Simulation summary

diamond cubic silicon, substitutional antimony paired with substitutional zinc (Sb_Si–Zn_Si), charge 0, spin 1/2, about Cs symmetry, nucleus: Si with 4 Si at 2.36 to 2.37 Å, 3.81 Å from the atom with the most spin, mean of 2 alike
functional: DD-PBE0 on HSE06 geometries
remark: probably depends on the cell's size; the isotropic part lacks core polarization
isotropic hyperfine interaction with the ²⁹Si nucleus: -8.71 MHz
anisotropic part b of the silicon-29 hyperfine interaction (where A∥ = a + 2b): -3.97 MHz